Within DFT-PBE, CoAgCu2 in C2/m (+3% biaxial strain in the (001) plane, other dimensions held) is found to have a mean nearest-neighbor separation of 2.624 angstrom, a minimum first-shell distance around Co of 2.637 angstrom and a distance from cobalt to the furthest atom in its first coordination sphere of 2.731 angstrom. Within DFT-PBEsol, MoNbAg2Al4 in Pmm2 ((100)-plane biaxial strain: -2.4%, cell clamped out of plane) is found to have a mean nearest-neighbor separation of 2.705 angstrom, a minimum first-shell distance around Ag of 2.692 angstrom and a distance from silver to the furthest atom in its first coordination sphere of 2.869 angstrom. Si4Ge3Sn in Pm ((001)-plane biaxial strain: +2%, cell clamped out of plane) was studied in DFT-PBEsol, where its mean nearest-neighbor separation equals 2.422 angstrom, its minimum first-shell distance around Sn equals 2.556 angstrom and its distance from tin to the furthest atom in its first coordination sphere equals 2.661 angstrom. Y4CdAs4S in R3m (uniaxially strained by +2% along [0001], zero transverse strain) was studied in DFT-PBE, where its mean nearest-neighbor separation equals 2.735 angstrom, its minimum first-shell distance around Cd equals 2.634 angstrom and its distance from cadmium to the furthest atom in its first coordination sphere equals 2.771 angstrom. calcium titanate in I4/mcm (same cell size and shape as SrTiO3) was studied in DFT-PBEsol, where its mean nearest-neighbor separation equals 2.072 angstrom and its mean bond length between the Ca site and its 12 nearest neighbours equals 2.764 angstrom. Within DFT-PBE, an isolated sheet of LuLaTe6 (under an in-plane biaxial strain of +1.5%) is found to have a mean nearest-neighbor separation of 3.170 angstrom, a separation of the outermost nuclei along the surface normal of 9.222 angstrom, a minimum first-shell distance around Te of 3.129 angstrom and a distance from tellurium to the furthest atom in its first coordination sphere of 3.414 angstrom. Within DFT-PBEsol, MoSi3C4 in P3m1 (+3% shear, axes [11-20] and [1-100]) is found to have a mean nearest-neighbor separation of 1.894 angstrom, a minimum first-shell distance around Si of 1.874 angstrom and a distance from silicon to the furthest atom in its first coordination sphere of 1.918 angstrom. Within DFT-PBEsol, alpha-quartz GeO2 in P3221 (remark: doubtful) is found to have a mean nearest-neighbor separation of 1.752 angstrom and a mean bond length between the Ge site and its 4 nearest neighbours of 1.755 angstrom. Within rev-vdW-DF2, PbV2O6 in C2/m (+1.5% biaxial strain in the (001) plane, other dimensions held) is found to have a mean nearest-neighbor separation of 1.809 angstrom, a minimum first-shell distance around V of 1.647 angstrom and a distance from vanadium to the furthest atom in its first coordination sphere of 1.695 angstrom. Within DFT-r2SCAN, Cd2TiSnO6 in R3 ((0001)-plane biaxial strain: +1.6%, cell clamped out of plane) is found to have a mean nearest-neighbor separation of 2.049 angstrom, a minimum first-shell distance around O of 1.933 angstrom and a distance from oxygen to the furthest atom in its first coordination sphere of 2.426 angstrom. Within rev-vdW-DF2, manganese(II) chloride in C2/m (+4.5% shear, axes [010] and [100]) is found to have a mean nearest-neighbor separation of 2.497 angstrom, a minimum first-shell distance around Cl of 2.497 angstrom and a distance from chlorine to the furthest atom in its first coordination sphere of 2.548 angstrom. GaAlN2 in R3m (+6.75% shear strain between [11-20] and [1-100]) was studied in DFT-PBEsol, where its mean nearest-neighbor separation equals 1.895 angstrom, its minimum first-shell distance around N equals 1.888 angstrom and its distance from nitrogen to the furthest atom in its first coordination sphere equals 1.956 angstrom. An isolated sheet of niobium diselenide (+2% uniaxial strain along the shortest lattice vector) was studied in DFT-PBE, where its mean nearest-neighbor separation equals 2.613 angstrom, its separation of the outermost nuclei along the surface normal equals 3.318 angstrom, its minimum first-shell distance around Se equals 2.613 angstrom, its distance from selenium to the furthest atom in its first coordination sphere equals 2.622 angstrom and its in-plane transverse strain equals -0.363 %. Sr2OI2 in Ibam ((100)-plane biaxial strain: +1%, cell clamped out of plane) was studied in DFT-PBE, where its mean nearest-neighbor separation equals 2.818 angstrom, its minimum first-shell distance around Sr equals 2.405 angstrom and its distance from strontium to the furthest atom in its first coordination sphere equals 2.405 angstrom. Within DFT-PBE, In2Ag4Cl5Br in P3m1 (+2% biaxial strain in the (10-10) plane, other dimensions held) is found to have a mean nearest-neighbor separation of 2.738 angstrom, a minimum first-shell distance around Ag of 2.616 angstrom and a distance from silver to the furthest atom in its first coordination sphere of 2.772 angstrom. Within DFT-PBEsol, hcp magnesium ((0001)-plane biaxial strain: +2%, cell clamped out of plane) is found to have a mean nearest-neighbor separation of 3.169 angstrom, a minimum first-shell distance around Mg of 3.169 angstrom and a distance from magnesium to the furthest atom in its first coordination sphere of 3.252 angstrom.